{"compound": "BiMn", "space_group": "P6_3/mmc, #194", "measured": "saturation moment per atom 1.98 μB (0 K)", "method": "PBE", "magnetic moment per atom [Bohr magnetons per atom]": 1.75}